Computed values

## Tl₃GeF₇ [#127], +1.6% biaxial strain in the (001) plane
PET-MAD-S 1.6 (machine-learned potential) results
strain energy per atom: 1.054 meV per atom
mean in-plane normal stress in the tension-positive convention: 0.611 GPa

## CsPbI₃ (cesium lead iodide) [#140], +1.2% uniaxial strain along [100]
SevenNet-l3i5 (machine-learned potential) results
strain energy per atom: 0.182 meV per atom
σ_uniaxial (tensile > 0): 0.098 GPa

## CoNiSi₄ [#166], -1% biaxial strain in the (10-10) plane
GFN1-xTB (tight binding) results
strain energy per atom: 0.658 meV per atom
mean in-plane normal stress in the tension-positive convention: -1.187 GPa

## Mo5B6 [Cmmm], +1% biaxial strain in the (010) plane
PET-OMat-S (machine-learned potential) results
strain energy per atom: 2.876 meV per atom
mean in-plane normal stress in the tension-positive convention: 4.838 GPa

## MoSeTe [#187], +1.2% biaxial strain in the (0001) plane
rev-vdW-DF2 results
strain energy per atom: 3.465 meV per atom
mean in-plane normal stress in the tension-positive convention: 2.081 GPa

## ordered In₀.₇₅Ga₀.₂₅Te [#97], -1.5% biaxial strain in the (110) plane
PET-MAD-S 1.6 (machine-learned potential) results
strain energy per atom: 2.186 meV per atom
mean in-plane normal stress in the tension-positive convention: -0.767 GPa

## ordered Hf₀.₅Ti₀.₅O₂ [#113], +2.4% biaxial strain in the (001) plane, other dimensions held
PBEsol results
remark: doubtful
strain energy per atom: 17.04 meV per atom

## InGaNSb [#156], -1% biaxial strain in the (0001) plane
MACE-MPA-0 (machine-learned potential) results
strain energy per atom: 1.194 meV per atom
mean in-plane normal stress in the tension-positive convention: -0.848 GPa